Calculated properties

According to GFN1-xTB (tight binding), Al2AsP (P-6m2) (1 + 1 superlattice) has a Debye temperature from elastic constants of 354.8 K.